First-principles data

amorphous HfO2 with 6.7 OH/nm², reaction O-H* + Hf(NMe2)4 → O-Hf(NMe2)3* + HNMe2 (Hf(NMe2)4 = tetrakis(dimethylamido)hafnium) at a full inhibitor layer of dichlorodimethylsilane (bound by SiMe2Cl2 + H* → SiC2H6Cl* + HCl; 3.3 per nm²), 1.19 nm² cell, gas at 10 Pa by transition-state theory on rev-vdW-DF2//r2SCAN+rVV10 (remark: not checked against measurements; one patch of a glass that a learned potential made; with estimated vibrations) → lg(k/s⁻¹) for the reaction starting from the adsorbed state, 250 °C -11.5
bare W(110), reaction [C2H5S]* + HfCl4 → Cl* + [C2H5S]HfCl3* at a full inhibitor layer of diethyl sulfide (bound by Et2S → C2H5S* + C2H5*; 2.7 per nm²), 1.48 nm² cell, gas at 10 Pa by transition-state theory on rev-vdW-DF2//r2SCAN+rVV10 (remark: not checked against measurements; from a constrained structure, not a true saddle; the top may be a constrained point on the way into the layer; with estimated vibrations) → lg(k/s⁻¹) for the reaction starting from the adsorbed state, 250 °C 8.6
hydroxylated ZrO2(-111) in the monoclinic phase, with 4.5 bridging OH/nm², reaction Ru(acac)2(CO)2 → Ru(acac)2(CO)* + CO (Ru(acac)2(CO)2 = bis(acetylacetonato)dicarbonylruthenium), 1.33 nm² cell, gas at 10 Pa by transition-state theory on HSE06-D3(BJ)//r2SCAN+rVV10 (remark: r2SCAN+rVV10 missed its lab check on sticking probabilities; crowded by its periodic images; includes a rearrangement of the surface; the adsorbed molecule has a nearly broken bond; with estimated vibrations) → lg(k/s⁻¹) for the reaction starting from the adsorbed state, 250 °C -11.5
bare Cu(111), reaction Ru(EtCp)(dmpd) → Ru(dmpd)* + EtCp* (Ru(EtCp)(dmpd) = (2,4-dimethylpentadienyl)(ethylcyclopentadienyl)ruthenium) at a full inhibitor layer of butanethiol (bound by BuSH → C4H9S* + ½ H2; 6.1 per nm²), less one molecule per cell,, 1.48 nm² cell, gas at 10 Pa by transition-state theory on optB88-vdW//r2SCAN+rVV10 (remark: not checked against measurements; a surface atom is drawn up, over an unknown barrier; from a constrained structure, not a true saddle; its electronic state is in doubt; with estimated vibrations) → lg(k/s⁻¹) for the reaction starting from the adsorbed state, 250 °C -24.9
amorphous Al2O3 with 7.2 OH per nm², reaction O-[C4H12NSi]* + MoCl5 → O-MoCl4* + [C4H12NSi]Cl at a full inhibitor layer of bis(dimethylamino)dimethylsilane (bound by SiMe2(NMe2)2 + H* → SiC4H12N* + C2H7N; 1.8 per nm²), 1.11 nm² cell, gas at 10 Pa by transition-state theory on rev-vdW-DF2//r2SCAN+rVV10 (remark: not checked against measurements; an unconfirmed saddle; one patch of a glass that a learned potential made; other bonds change too; the slab has a lower form; with estimated vibrations) → lg(k/s⁻¹) for the reaction starting from the adsorbed state, 400 °C 3.6
amorphous SiO2 with 4.1 OH per nm², reaction Ru(tmm)(CO)3 → Ru(tmm)(CO)2* + CO (Ru(tmm)(CO)3 = tricarbonyl(trimethylenemethane)ruthenium) at a full inhibitor layer of octylphosphonic acid (bound by OctPO3H2 + OH* → PC8H18O3* + H2O; 4.1 per nm²), 1.45 nm² cell, gas at 10 Pa by transition-state theory on ωB97M-V//r2SCAN+rVV10 (remark: not checked against measurements; from a constrained structure, not a true saddle; one patch of a glass that a learned potential made; the slab has a lower form; with estimated vibrations) → lg(k/s⁻¹) for the reaction starting from the adsorbed state, 250 °C -45.4
pristine (100) surface of TiN, reaction Ru(acac)2(CO)2 → Ru(acac)(CO)2* + acac* (Ru(acac)2(CO)2 = bis(acetylacetonato)dicarbonylruthenium), 1.78 nm² cell, gas at 10 Pa by transition-state theory on rev-vdW-DF2//r2SCAN+rVV10 (remark: this method missed its lab check on sticking probabilities; from a constrained structure, not a true saddle; the adsorbed molecule has a nearly broken bond; with estimated vibrations) → lg(k/s⁻¹) for the reaction starting from the adsorbed state, 250 °C -21.1
amorphous WO3 with 4.1 OH per nm² (a model of tungsten's native oxide), carrying the product of O-H* + Ru(dmpd)2 → O-Ru(dmpd)* + Hdmpd, reaction Ru(dmpd)* + H2 → RuH(dmpd)* + H* (with that H on an atom that held the fragment), 1.46 nm² cell, gas at 10 Pa by transition-state theory on optB88-vdW//r2SCAN+rVV10 (remark: not checked against measurements; an unconfirmed saddle; one patch of a glass that a learned potential made; the path was followed in a higher electronic state; the precursor's own reaction is doubtful; with estimated vibrations) → lg(k/s⁻¹) for the reaction starting from the adsorbed state, 250 °C -2.0
amorphous Si3N4 with surface densities of 4.3 NH2 and 4.3 NH per nm², reaction [C6H5O]* + Hf(NMe2)4 → NMe2* + [C6H5O]Hf(NMe2)3 (Hf(NMe2)4 = tetrakis(dimethylamido)hafnium) at a full inhibitor layer of phenol (bound by phenol → C6H5O* + H*; 1.7 per nm²), 1.16 nm² cell, gas at 10 Pa by transition-state theory on HSE06-D3(BJ)//r2SCAN+rVV10 (remark: not checked against measurements; from a constrained structure, not a true saddle; its edge-sharing tetrahedra may be unusually reactive; one patch of a glass that a learned potential made; the slab has a lower form; with estimated vibrations) → lg(k/s⁻¹) for the reaction starting from the adsorbed state, 250 °C -8.8
(2×1)-reconstructed Si0.5Ge0.5(100) with each dimer atom capped by one H, reaction Si-H* + Hf(NMe2)4 → Si-NMe2* + HfH(NMe2)3 (Hf(NMe2)4 = tetrakis(dimethylamido)hafnium), 1.22 nm² cell, gas at 10 Pa by transition-state theory on ωB97M-V//r2SCAN+rVV10 (remark: r2SCAN+rVV10 missed its lab check on sticking probabilities; an approximate top, which may be no true saddle; one random arrangement of the alloy; with estimated vibrations) → lg(k/s⁻¹) for the reaction starting from the adsorbed state, 250 °C 3.5
amorphous MoO3 with 4.1 OH per nm² (a model of molybdenum's native oxide), reaction O-H* + Ru(tmm)(CO)3 → O-Ru(CO)3(tmm·H)* (Ru(tmm)(CO)3 = tricarbonyl(trimethylenemethane)ruthenium) at a full inhibitor layer of aniline (bound by aniline + OH* → C6H6N* + H2O; 2.7 per nm²), 1.46 nm² cell, gas at 10 Pa by transition-state theory on HSE06-D3(BJ)//r2SCAN+rVV10 (remark: not checked against measurements; a surface atom is drawn up, over an unknown barrier; from a constrained structure, not a true saddle; one patch of a glass that a learned potential made; with estimated vibrations) → lg(k/s⁻¹) for the reaction starting from the adsorbed state, 250 °C 0.0
clean Ta(110), reaction SiMe3(NMe2) → SiMe3* + NMe2* (SiMe3(NMe2) = (dimethylamino)trimethylsilane), 1.23 nm² cell, gas at 10 Pa by transition-state theory on rev-vdW-DF2//r2SCAN+rVV10 (remark: this method missed its lab check on sticking probabilities; a higher saddle may lie on the way; an unconfirmed saddle; with estimated vibrations) → lg(k/s⁻¹) for the reaction starting from the adsorbed state, 250 °C 6.0
clean Ru(0001), reaction HfCl4 → HfCl3* + Cl* at a full inhibitor layer of CF3C2H4SH (bound by CF3C2H4SH → C3H4SF3* + ½ H2; 5.7 per nm²), 1.57 nm² cell, gas at 10 Pa by transition-state theory on optB88-vdW//r2SCAN+rVV10 (remark: not checked against measurements; an inhibitor lifts off the surface, over an unknown barrier; from a constrained structure, not a true saddle; includes a rearrangement of the surface; the inhibitors move aside, over an unknown barrier; the top may be a constrained point on the way into the layer; with estimated vibrations) → lg(k/s⁻¹) for the reaction starting from the adsorbed state, 250 °C -18.5
bare cubic TaN(100), distorted, reaction [C6H6N]* + Hf(NMe2)4 → NMe2* + [C6H6N]Hf(NMe2)3* (Hf(NMe2)4 = tetrakis(dimethylamido)hafnium) at a full inhibitor layer of aniline (bound by aniline → C6H6N* + ½ H2; 3.9 per nm²), less one molecule per cell,, 1.54 nm² cell, gas at 10 Pa by transition-state theory on optB88-vdW//r2SCAN+rVV10 (remark: not checked against measurements; an upper limit; from a constrained structure, not a true saddle; its electronic state is in doubt; the ideal slab's distortion is peculiar to this cell; the true top may be higher; with estimated vibrations) → lg(k/s⁻¹) for the reaction starting from the adsorbed state, 250 °C -21.3